Formula; System; Method; Remark; Highest occupied level of the slab's upper half (relative to vacuum) [eV]; Lowest unoccupied level of the slab's upper half (relative to vacuum) [eV]
rearranged model of amorphous SiO2 with OH termination in which fluorine replaces 2.8 OH groups per square nanometer; 1.45 nm² cell; HSE06//r²SCAN+rVV10; one patch of a glass that a learned potential made; -9.65; -2.01
GaN(0001) with 75% of the surface Ga atoms terminated by OH and 25% by H2O, after adsorption of 5.7 HCl/nm²; 1.05 nm² cell; HSE06//r²SCAN+rVV10; "a rebuilt layer, which a real surface needn't reach; the polar slab has an unscreened field; the starting surface has a lower form"; -7.92; -3.56
reorganized form of the bare monoclinic HfO2 (001) facet after HF adsorption to a coverage of 2.8 nm⁻²; 1.05 nm² cell; r²SCAN+rVV10; a rebuilt layer, which a real surface needn't reach; -7.43; -2.55
initially clean AlN(10-10) with 2.2 nm⁻² of N replaced, each by 3 F; 0.93 nm² cell; HSE06//r²SCAN+rVV10; -; -8.82; -3.75
HF-treated amorphous Al2O3 (bare before treatment, 7.2 HF/nm² adsorbed); 1.11 nm² cell; HSE06//r²SCAN+rVV10; "a rebuilt layer, which a real surface needn't reach; one patch of a glass that a learned potential made"; -8.77; -2.41
reconstructed clean β-Si3N4(0001) surface after replacement of 4.0 N atoms per nm² with 3 F each; 1.50 nm² cell; r²SCAN+rVV10; a rebuilt layer, which a real surface needn't reach; -7.74; -2.06
restructured pre-fluorinated rutile TiO2(110) carrying terminal and bridge-bonded F, following adsorption of 3.5 HF molecules per nm²; 1.15 nm² cell; HSE06//r²SCAN+rVV10; "a rebuilt layer, which a real surface needn't reach; sensitive to the slab's thickness"; -9.46; -5.16